Simulation summary

* single O atom inserted into amorphous Ni₅₀Ta₅₀, in one cell, at the highest saddle of the easiest endless path, with nearby atoms Ni 1.87, Ta 2.01, Ta 2.05, Ta 2.12 Å away, without zero-point energy: RPBE on rescaled r2SCAN geometries (remark: not checked against measurements; for H in metallic glasses such barriers are mostly above the measured ones; a learned potential made the glass) activation energy for permeation per atom relative to triplet O₂ gas -1.36 eV
* MoOCl₄* → MoOCl₃* + Cl* on Mo(321) already carrying 5.4 × 10¹⁴ Al adatoms/cm², 1.11 nm² cell: RPBE//rev-vdW-DF2 (remark: an adsorbed state may be short-lived; it may split as it lands; the top lies below the separated reactants or products) activation barrier relative to the adsorbed reactant -0.04 eV
* amorphous In-Zn oxide (In:Zn = 2:1), O atom (bonded to 2 In and 2 Zn; 3.91 Å from the defect) at an O vacancy (charge 0; the missing O was bonded to 3 In; nearest metals In at 1.9 Å, In at 2.0 Å, In at 2.5 Å, Zn at 3.0 Å and Zn at 3.1 Å): HSE06 on r2SCAN geometries (remark: such values missed their lab check; a learned potential made the glass; the sign means little, as η is near 1) ¹⁷O quadrupole coupling C_Q (eQV_zz/h) 2.00 MHz
* bare AlN(10-10), ordered monolayer of the alcohol C10H5F17O (R-OH → RO* + H*, R = 1H,1H,2H,2H-perfluorodecyl, H* on a surface anion): r2SCAN+rVV10 on rev-vdW-DF2 geometries (remark: this kind of calculation missed its lab check) coverage Γ of lowest E per molecule (tested at 2.16, 2.59 and 3.24) 2.16 molecules/nm²
* Te(C₄H₃O₆)(OH)₄⁻ (aq), octahedral, singlet, ligand bound by 2 alcohol O, protonated at carboxyl O; ligand, in any protonation state: L-tartrate: ωB97M-V/SMD//B3LYP-D4 with 12 explicit outer waters intrinsic atomic orbital charge summed over the explicit outer waters -0.23 e
* formation of Co(CO)₃* and CO* from Co(CO)₄* on the Co/Si-terminated (100) facet of CoSi already carrying 13.7 Si adatoms per nm², 1.17 nm² cell: r2SCAN+rVV10//rev-vdW-DF2 (remark: the same calculation in rev-vdW-DF2 missed its lab check on clean surfaces' barriers; the surface itself rearranges; the saddle has no imaginary mode on a rigid slab; the slab's lower magnetic state isn't used) activation barrier relative to the adsorbed reactant 0.30 eV
* the third transition state in the aqueous cleavage of the Ge-Ge bond of Ge(OGeH3)3-GeH3 (a cluster model of germanium under its native oxide) by HF2⁻, 3 further explicit waters, etchant at 1 mol/L, associative path; at this point: H transfer: ωB97M-V/SMD//B3LYP-D4 partial charge on the central Ge from IAO population analysis 1.80 e, IAO charge q(Ge) of the leaving atom -0.15 e
* attack of HF(aq) that breaks the Si–N bond of Si(NH₂)₂(OH)-NHSiH₃ (a cluster representing silicon nitride), 2 further explicit waters, etchant at 1 mol/L, associative path: LC-ωPBE-D3(BJ)/SMD//B3LYP-D4 (remark: this method missed its lab check; the change with temperature is unreliable; probably overstates the barrier, as another protonated group would leave first; a deeper minimum may come first, from which it would be higher; ωB97M-V's Si-N barriers are far below those from measured etch rates) log10 of the pseudo-first-order Eyring rate constant per bond in s⁻¹ at 80 °C and 1 mol/L etchant 5.4